DFT results

crystal, space group, functional, result
ScZr2Se4, Cmmm, r²SCAN, width of the hyperbolic range of photon energy 0.00 eV; chroma C* 13; lightness L* 52; redness a* 13; yellowness b* -2; least plasma energy over polarisations 4.51 eV
Sb1 Y1 Zr1, No. 139, r²SCAN, width of the hyperbolic range of photon energy 0.00 eV; least plasma energy over polarisations 2.50 eV; plasmonic quality −ε1/ε2 at 532 nm 0.00
Sr3 Tl1, No. 221, r²SCAN, width of the hyperbolic range of photon energy 0.00 eV
As1 Cd1 Pt5, No. 123, r2SCAN+rVV10, width of the hyperbolic range of photon energy 0.00 eV; chroma C* 4; lightness L* 85; redness a* -1; yellowness b* 3; least plasma energy over polarisations 4.47 eV
C40 niobium disilicide, No. 180, r2SCAN+rVV10, width of the hyperbolic range of photon energy 0.00 eV; chroma C* 3; lightness L* 77; redness a* -3; yellowness b* -1; least plasma energy over polarisations 3.10 eV
Al1 In3 Li2, No. 51, r²SCAN, width of the hyperbolic range of photon energy 0.00 eV; chroma C* 3; lightness L* 89; redness a* -2; yellowness b* -2; least plasma energy over polarisations 3.46 eV
Hf1 Mo1 Si1, No. 62, r²SCAN, width of the hyperbolic range of photon energy 0.00 eV; chroma C* 3; lightness L* 78; redness a* -3; yellowness b* 2; least plasma energy over polarisations 2.81 eV
zirconium silicon sulfide, No. 129, r²SCAN, width of the hyperbolic range of photon energy 0.34 eV; chroma C* 3; lightness L* 73; redness a* -1; yellowness b* 2; least plasma energy over polarisations 1.07 eV